Simulation summary

CH3CH2I(a) → CH2CH2I(a) + H(a) on the W(110) facet by rev-vdW-DF2 (remark: not checked against measurements) => surface reaction energy ΔE, each adsorbate in its own cell -0.56 eV
gas-phase DEA channel RhH(PF3) + e⁻ → RhH⁻ + PF3 by B2GP-PLYP-D3(BJ)//ωB97X-D3(BJ) (remark: not checked against measurements; spin-contaminated) => thermochemical threshold E_th(0 K) 1.72 eV
β-Ga2O3 (C2/m) with H on 1.11% of the O sites (6.3×10²⁰ cm⁻³), periodic array of neutral dopants, site beside 3 Ga (1 of them tetrahedral), at the undoped r2SCAN lattice, site symmetry m, no spin-orbit coupling by LAK on r²SCAN geometries (remark: the same calculation in HSE06 missed its lab check; another form is close in energy, and other methods may prefer it) => E_F − E_V 4.088 eV, optical band gap widening 0.852 eV, electron effective mass from the plasma frequency 0.412 m_e, plasma energy E_p without background dielectric screening 1.46 eV
Rh(CH3C(O)CHC(CH2)O)(acac)* → Rh(acac)* + CH3C(O)CHC(CH2)O* on the Rh(111) surface, acac: acetylacetonate by RPBE//rev-vdW-DF2 (remark: this method puts whole depositions too far uphill) => surface reaction energy ΔE, each adsorbate in its own cell 0.27 eV
CuAu-ordered GaAlAs2, Li incorporated on the Ga sublattice, atomically ordered alloy by hybrid DFT (HSE06) (remark: a further charge may be stable) => q_max (stable charge states) 0.00 e, lowest stable charge state -2 e
reaction Si(CH3)(N(C(CH3)(NCH3))(CH3))* → Me-amd* + SiCH3* on Ir(111), Me-amd: N,N'-dimethylacetamidinate by optB88-vdW//rev-vdW-DF2 (remark: not checked against measurements) => surface reaction energy ΔE, each adsorbate in its own cell -0.36 eV
clean Ag(111), ordered monolayer of the phosphonic acid C4H11O3P (R-PO(OH)2 → RPO3H* + ½ H2, R = butyl), 4.63 molecules per square nanometre, with 1 in the computational cell by rev-vdW-DF2 (remark: this kind of calculation missed its lab check; such changes were mostly too negative) => coating-induced work function change -0.81 eV
amorphous In-Zn oxide (In:Zn = 1:3), In atom (bonded to 6 O; 2.17 Å from the defect) at an O vacancy (charge 0; the missing O was bonded to 1 In and 3 Zn; nearest metals Zn at 1.8 Å, Zn at 1.8 Å, Zn at 1.8 Å, In at 2.2 Å and Zn at 3.1 Å) by DFT (r2SCAN) (remark: such values missed their lab check, which had only other elements; a learned potential made the glass; includes a lasting rearrangement of the glass) => ¹¹⁵In quadrupolar coupling constant C_Q -138 MHz, η (EFG) 0.74
wurtzite AlN [P63mc, #186], native N interstitial, ground-state configuration in each charge state by hybrid DFT (HSE06) (remark: not checked against measurements) => acceptor ionization energy (-1/0) 2.69 eV, pressure coefficient of the (0/-1) transition level relative to the valence band maximum -5 meV/GPa, pressure coefficient of the (0/-1) transition level relative to the conduction band, as depth below the CBM 49 meV/GPa
AlF3 (amorphous), reaction Al* + 3 F* + 2 SiCl4(g) → Al vacancy + AlFCl2(g) + 2 SiFCl3(g) at a top Al atom (originally bonded to 5 F), 1.39 nm^2 surface supercell by rev-vdW-DF2//r²SCAN+rVV10 (remark: r2SCAN+rVV10 missed its lab check on which materials etch; one site of one small amorphous model) => overall reaction energy per removed atom 3.20 eV
intermetallic Ta2Be [I4/mcm, #140], grain-boundary-free, perfectly rough surfaces (p = 0), orientationally averaged by r²SCAN + spin-orbit coupling + a Boltzmann size-effect model (remark: not checked against measurements; its bulk resistivity comes from a calculation that missed its lab check) => film resistivity ρ at t = 5 nm, T = 295 K 47.4 micro-ohm cm, film resistivity ρ at t = 10 nm, T = 295 K 40.8 micro-ohm cm, film resistivity ρ at t = 20 nm, T = 295 K 37.6 micro-ohm cm, film resistivity ρ at t = 50 nm, T = 295 K 35.8 micro-ohm cm
non-crystalline SiCN hydrogenated to 39 at.% H (cell formula Si36N22C28H54), one H2 molecule, lowest-energy site in one cell, centered 2.2 Å from the nearest atom of the pristine glass, shortest H–H contact 2.17 Å by rev-vdW-DF2 on r²SCAN+rVV10 geometries (remark: not checked against measurements; the glass is a bond-switching model) => solution energy (relative to the free gas, negative if bound) -0.13 eV
amorphous In-Zn oxide (In:Zn = 1:2), In atom (bonded to 5 O; 3.45 Å from the defect) at interstitial H (charge -1; as H on metal; nearest metals Zn at 1.6 Å, Zn at 1.8 Å, Zn at 2.3 Å, Zn at 3.1 Å and In at 3.3 Å) by LAK on r²SCAN geometries (remark: such values missed their lab check, which had only other elements; a learned potential made the glass; usually not the lowest form at this charge; includes a lasting rearrangement of the glass) => ¹¹⁵In quadrupolar coupling constant C_Q 253 MHz
reaction RuF* → Ru* + F* on Ru/Si-terminated CsCl-type RuSi(110) by r²SCAN+rVV10//rev-vdW-DF2 (remark: this method puts whole depositions too far uphill) => surface reaction energy ΔE, each adsorbate in its own cell 0.04 eV
surface reaction CCCCC_ads → CCCC_ads + C_ads at the Al-terminated (110) surface of Al3Ta by RPBE//rev-vdW-DF2 (remark: not checked against measurements) => surface reaction energy ΔE, each adsorbate in its own cell 1.05 eV
the gas-phase reaction InCl3(NMe3) → InCl3 + NMe3 by CCSD(T)//PBE0-D3(BJ) => enthalpy of bond dissociation at 298 K 156.0 kJ mol⁻¹
InGaZnO4 (amorphous, quench rate = 3 K/ps), Zn atom (bonded to 4 O; 3.18 Å from the defect) at an O vacancy (charge +2; the missing O was bonded to 2 In and 1 Ga; nearest metals In at 2.5 Å, In at 2.6 Å, Ga at 2.6 Å, Ga at 3.2 Å and Zn at 3.2 Å) by DFT (r2SCAN) (remark: not checked against measurements; a learned potential made the glass; without the cell's charged background, about 0.2 eV higher per unit of positive charge; with the core hole its sign may differ) => Zn 1s binding energy shift in the initial-state approximation, relative to the Zn mean in the pristine film 0.36 eV, defect-induced initial-state shift in the Zn 1s binding energy of the same atom 0.11 eV
4-atom Ti cluster on bare TiN(111), ending in Ti, lowest in energy among the heaped or upright isomers by DFT (PBEsol) (remark: includes a change of the slab's own moment; the slab's magnetism may be an artefact) => shortest Ti-Ti distance in the cluster 2.36 Å, shortest distance to a surface Ti atom 2.37 Å, Bader net charge on the supported cluster (positive = electron-deficient) -0.23 e, total Hirshfeld spin moment of the cluster 0.0 Bohr magnetons, cluster–support adhesion energy, E_adh (gas-phase cluster fixed in the adsorbed geometry as reference, positive for binding) 11.03 eV
α-PbO2-type TiO2 with 2 Sc for Ti and 2 Cl for O in 8 formula units, lowest arrangement found, stress-free, space group P-1 by r²SCAN+rVV10 (remark: not checked against measurements; the α-PbO2-type cell is partly reconstructed; the α-PbO2-type cell's phonons weren't tested) => average length of the bonds to titanium 1.909 Å, effective coordination number of Ti 4.8, average length of the bonds to scandium 2.118 Å, effective coordination number of Sc 4.9
α-quartz SiO2, F incorporated on the O sublattice adjacent to Mg incorporated on the Si sublattice, charge 0, spin 1/2, about C1 symmetry, nucleus: O with 1 Si at 1.57 Å and 1 Mg at 1.82 Å, 2.97 Å from the atom with the most spin by DD-PBE0 on HSE06 geometries (remark: HSE06, which gave the structure, may spread the hole too far) => isotropic hyperfine interaction with the oxygen-17 nucleus -3.31 MHz, anisotropic ¹⁷O hyperfine coupling constant b (A∥ = a + 2b) -1.93 MHz, quadrupolar coupling constant χ of oxygen-17 -2.77 MHz, Voronoi spin population of the atom 0.010 electrons
reaction Mo((CH3)3CN)2Cl2(g) + 3/4 (CH3)2NNH2(g) → Mo(s) + 5/2 CH3C(CH3)NH(g) + 3/4 CH3NCH2(g) + 1/4 CH3CN(g) + 2 HCl(g) by r²SCAN+rVV10//rev-vdW-DF2 (remark: this method missed its lab check, putting depositions too far uphill) => ΔE_elec of reaction 3.35 eV, reaction free energy at 200 °C with each gas at 1 bar 0.07 eV, reaction free energy at 300 °C with each gas at 1 bar -0.53 eV, reaction free energy at 400 °C with each gas at 1 bar -1.13 eV
freestanding (001)-oriented ZrO2 thin film 6 cation layers thick, cut from the ferroelectric orthorhombic Pca2_1 phase, c as the polar axis, each termination takes up 3 H2O per cell of area 27 Å², terminations named for their as-cleaved polarity by HSE06 on r²SCAN+rVV10 geometries (remark: not checked against measurements; the film left that phase as it relaxed, and what it became depends on the search; some molecules are loosely bound and turn easily; sensitive to the arrangement of H; the k-mesh can miss a band edge) => ionization energy at the positive polar face 6.78 eV, ionization energy of the negative polar surface 5.93 eV, EA of the positively polarized surface 1.67 eV, electron affinity (EA) on the face with negative polarisation charge 0.82 eV, calculated band gap (counting any surface states) 5.11 eV
gas-phase reaction Zn(NMe2)2 + NH3 → Zn(NH2)(NMe2) + HNMe2 by CCSD(T)//PBE0-D3(BJ) (remark: not checked against measurements) => enthalpy change of the reaction at 298 K -2.8 kJ mol⁻¹
free pair of neutral tin and iridium atoms, lowest-energy state found, classical scattering from the repulsive branch, as a function of c.m. collision energy by scalar-relativistic Hartree-Fock (remark: not checked against measurements) => σ_MT(E = 100 eV) 5.73 Å², σ_MT(E = 300 eV) 3.73 Å², σ_MT(E = 1000 eV) 2.14 Å², σ_MT(E = 3000 eV) 1.21 Å²